Computed values

1. amorphous SiO2 with 4.1 OH per nm², band of the Si-O stretch of OH bonded to Si (mixed with the motion of the slab's own bonds; the lower in wavenumber of 2 such; 4 modes per cell) at the reacting site before the step O-H* + SiMe3(OEt) → O-SiMe2(OEt)* + CH4, 1.5 nm² cell: DFT-PBEsol (remark: not checked against measurements; one small patch, and a learned potential made the glass; rough, from few k-points) infrared intensity (per cell, summed over both in-plane directions) 580 km/mol